amorphous In-Zn oxide (In:Zn = 2:1), O atom (bonded to 3 In and 1 Zn; 2.87 Å from the defect) at interstitial H (charge +1; as a hydroxyl; nearest metals Zn at 2.4 Å, Zn at 2.5 Å, Zn at 2.5 Å, In at 2.8 Å and Zn at 2.9 Å) by DFT (r2SCAN) (remark: not checked against measurements; a learned potential made the glass; without the cell's charged background, about 0.2 eV higher per unit of positive charge; with the core hole its sign may differ) -> initial-state O 1s binding-energy shift (relative to its element's mean in the defect-free film) 0.12 eV, initial-state O 1s binding-energy shift (relative to the same atom without the defect) 0.14 eV
bare (111)-oriented platinum surface, ordered monolayer of the alcohol C18H38O (R-OH → RO* + ½ H2, R = octadecyl), coverage 4.28 molecules nm⁻², 2 per surface cell by rev-vdW-DF2 (remark: this kind of calculation missed its lab check; such changes were mostly too negative) -> change in work function on coating -1.11 eV
amorphous Sc2O3, one N2 molecule, at one cell's bottleneck, in a ring of 4 Sc and 4 O atoms, centred 1.25 Å from the nearest atom of the undisturbed glass, closest contact N to O 2.25 Å by r2SCAN+rVV10 (remark: a learned potential made the glass; bonds of the glass change; for the intact gas, which may also react with the glass; one of the path's saddles is unconfirmed, so the barrier may be too low; a lower path may be missing) -> length of the hop over the barrier 2.4 Å, largest net move of an atom of the glass in the hop over the barrier 0.9 Å, barrier of that single hop from its shallower side (at coarser settings) 0.16 eV, barrier of that single hop from its deeper side (at coarser settings) 0.47 eV
monoclinic HfO2 (space group P21/c), Si on Hf's site next to Y on Hf's site, charge 0, spin 1/2, about C1 symmetry, nucleus: Hf with 7 O at 2.05 to 2.23 Å, 2.16 Å from the atom with the most spin by DD-PBE0 on HSE06 geometries (remark: a lower, rearranged state exists; the isotropic part lacks core polarization) -> isotropic ¹⁷⁷Hf hyperfine coupling a -9.24 MHz, axial ¹⁷⁷Hf hyperfine coupling b (A∥ = a + 2b) -0.46 MHz
the reactant complex of the gas-phase protolysis ZrCl3F + HF → ZrCl2F2 + HCl, singlet by ωB97X-D3(BJ) -> Zr-Cl distance (bond that the reaction breaks) 2.38 Å, Zr-Cl Mayer bond order (bond that the reaction breaks) 0.93, H-F distance (bond that the reaction breaks) 0.94 Å, H-F Mayer bond order (bond that the reaction breaks) 0.89, Zr-F distance (bond that the reaction forms) 2.48 Å, Zr-F Mayer bond order (bond that the reaction forms) 0.20
In-Ga-Zn oxide (amorphous, 1:3:6 metal atomic ratio), Zn atom (with a share of the trapped electrons; neighbours O at 2.00, 2.02 and 2.05 Å; nearest metal Zn at 2.53 Å; 1.69 Å from the defect) at an O vacancy (charge 0; the missing O was bonded to 1 Ga and 3 Zn; nearest metals Zn at 1.7 Å, Zn at 1.7 Å, Zn at 1.9 Å, Ga at 2.1 Å and Ga at 3.3 Å) by HSE06 on r2SCAN geometries (remark: such values missed their lab check; a learned potential made the glass) -> quadrupole coupling C_Q of ⁶⁷Zn -13.7 MHz, field-gradient asymmetry η 0.66
In-Ga-Zn oxide (amorphous, 3:1:1 metal atomic ratio), O atom (neighbours Ga at 1.90 Å (which has 5 O), In at 2.01 Å (4 O), In at 2.03 Å (5 O); 2.67 Å from the defect) at an O vacancy (charge 0; the missing O was bonded to 4 In; nearest metals In at 1.9 Å, In at 2.3 Å, In at 2.6 Å, In at 2.6 Å and In at 2.8 Å) by r2SCAN with half a core hole (remark: such values missed their lab check; a learned potential made the glass; it may ionize in a larger cell) -> shift of the onset of the O K-edge absorption (relative to the same atom without the defect) -0.57 eV, shift of the centroid of the O K-edge absorption (relative to the same atom without the defect) -0.16 eV
C (space group Fd-3m), interstitial Ar, neutral, 1e20 defects/cm³ by HSE06 (partly with r2SCAN force constants) + T-matrix and Boltzmann transport (remark: the same calculation in r2SCAN missed its lab check; from a small supercell, whose images affect the defect strongly) -> reduction of the lattice thermal conductivity at 300 K 74 %, added thermal resistivity at 300 K 1.1 m K/kW
reaction Ru(acac)2(CO)2* + O* → Ru(CH3C(O)CHC(CH2)O)(acac)(CO)2* + OH* on Ru(10-15), acac: acetylacetonate by harmonic transition-state theory on RPBE//rev-vdW-DF2 (remark: a lower path, on which other bonds change too, may exist; the barrier may be far too high, as the path may not begin at the reactant's lowest pose) -> log10 of the forward rate constant in s⁻¹ (200 °C, per site at unit coverages) -9.8, log10 of the forward rate constant in s⁻¹ (300 °C, per site at unit coverages) -5.9, log10 of the forward rate constant in s⁻¹ (400 °C, per site at unit coverages) -3.1
NbB2 (niobium diboride) (space group P6/mmm), Mn diffusion via vacancies, replacing niobium, with a niobium-site vacancy as its partner by PBEsol on r2SCAN geometries -> magnetic moment of Mn (at the transition state) 1.71 μB
In-Ga-Zn oxide (amorphous, 4:2:3 metal atomic ratio), In atom (bonded to 6 O; 3.68 Å from the defect) at an O vacancy with one H 2.8 Å away (charge -1; as H on metal; the missing O was bonded to 3 In; the metals nearest to the vacant site are In at 1.9 Å, In at 2.0 Å, In at 2.5 Å, In at 3.1 Å and In at 3.2 Å) by DFT (r2SCAN) (remark: such values missed their lab check, which had only other elements; a learned potential made the glass; metals trap two of the electrons, and in HSE06 such forms are almost never as stable as charge +1) -> quadrupole coupling C_Q of ¹¹⁵In 265 MHz, field-gradient asymmetry η 0.84
hydroxyl-covered α-Al2O3(0001) bearing 5.1 bridging and 5.1 terminal OH per nm², surface O atom (bonded to 3 Al; accepting an H bond from O; 2.4 Å below the adsorbate-free surface's top heavy atom) beside intact adsorbed acetylacetone (enol), surface coverage 0.73 nm⁻² by PBEsol ΔSCF on r2SCAN+rVV10 geometries (remark: a bond of the surface opens) -> core-level O 1s binding energy (from the vacuum level of the adsorbate-free surface, calibrated to one measured line) 536.37 eV, core-level O 1s binding-energy shift (relative to the substrate's own line) -0.14 eV